{"formula": "tetragonal Cu2 Fe4 Ni3 Pt3", "sg": "I4/mmm, no. 139", "xc": "EAM (force field)", "bulk elastic modulus [GPa]": 175}